DFT results

GaCmTeO$_{6}$ (space group P-31c) / r²SCAN / atomic volume: 12.9 Å³ per atom
Mn$_{2}$Ga$_{2}$Se$_{5}$ (space group P-3m1) / r²SCAN+rVV10 / atomic volume: 22.9 Å³ per atom
CaAl$_{2}$SiN$_{4}$ (space group Pmn2$_{1}$) / r²SCAN / atomic volume: 11.4 Å³ per atom
C$_{11}$H$_{9}$Cl$_{2}$NO$_{5}$ (space group P-1) / r²SCAN+rVV10 / atomic volume: 10.1 Å³ per atom
CaRh5Sb2 (space group Immm) / r²SCAN / atomic volume: 18.3 Å³ per atom
Ba$_{5}$As$_{9}$ (space group Fdd2) / r²SCAN+rVV10 / atomic volume: 30.2 Å³ per atom
CeRuAl (space group Pnma) / r²SCAN / atomic volume: 19.4 Å³ per atom
La$_{8}$ScMg$_{2}$ (space group C2/m) / r²SCAN / atomic volume: 33.9 Å³ per atom
AuSn$_{3}$Se$_{2}$ (space group I4/mmm) / r²SCAN+rVV10 / atomic volume: 24.7 Å³ per atom
CaCuO$_{2}$ (space group C2/m) / r²SCAN / atomic volume: 12.2 Å³ per atom
Mn$_{2}$AlO$_{4}$ (space group Pnma) / r²SCAN+U / atomic volume: 11.2 Å³ per atom
CsMgUF6 (space group Imma) / r²SCAN+U / atomic volume: 17.2 Å³ per atom
Ti$_{2}$CrIr$_{2}$CuAl$_{2}$ (space group P-4m2) / r²SCAN / atomic volume: 14.0 Å³ per atom
K$_{2}$NpPuBr$_{8}$ (space group P-1) / r²SCAN+rVV10 / atomic volume: 37.2 Å³ per atom
MnAg$_{3}$Zn$_{12}$ (space group P4/mmm) / r²SCAN / atomic volume: 14.6 Å³ per atom
CaNi$_{2}$PH (space group Cmcm) / r²SCAN / atomic volume: 12.1 Å³ per atom
Zr$_{3}$NiIrCuAl$_{3}$ (space group P-6) / r²SCAN / atomic volume: 16.6 Å³ per atom
Ni$_{5}$Pd (space group Cmmm) / r²SCAN / atomic volume: 11.3 Å³ per atom
Ni$_{2}$Rh$_{3}$Cu (space group C2/c) / r²SCAN / atomic volume: 12.6 Å³ per atom
Y$_{5}$ScAl$_{3}$ (space group P-62m) / r²SCAN / atomic volume: 25.8 Å³ per atom
Cs$_{2}$CoCl$_{4}$ (space group Pnma) / r²SCAN+U+rVV10 / atomic volume: 32.1 Å³ per atom
LiCe$_{2}$TiO$_{6}$ (space group P2$_{1}$/c) / r²SCAN+U / atomic volume: 11.8 Å³ per atom
V2NiGa (space group Immm) / r²SCAN / atomic volume: 12.8 Å³ per atom
Mg3HgCl8 (space group R-3m) / r²SCAN+rVV10 / atomic volume: 23.1 Å³ per atom
Ba2Pt5Au5 (space group Pmmm) / r²SCAN / atomic volume: 20.6 Å³ per atom
Sr$_{2}$Cu$_{3}$AuSb$_{4}$ (space group P-4m2) / r²SCAN / atomic volume: 23.2 Å³ per atom
delafossite AgRhO$_{2}$ (space group R-3m) / r²SCAN / atomic volume: 12.8 Å³ per atom
Ba$_{6}$SnO$_{2}$ (space group C2/m) / r²SCAN+rVV10 / atomic volume: 41.0 Å³ per atom
RbPuS$_{4}$ (space group P4/nbm) / r²SCAN / atomic volume: 25.2 Å³ per atom
Rb$_{3}$Na$_{3}$CrBr$_{8}$ (space group C2/m) / r²SCAN+U+rVV10 / atomic volume: 32.9 Å³ per atom
CaPt$_{3}$Cu$_{2}$ (space group P6/mmm) / r²SCAN / atomic volume: 16.9 Å³ per atom
ScHf3Ru4 (space group Pmmm) / r²SCAN / atomic volume: 16.7 Å³ per atom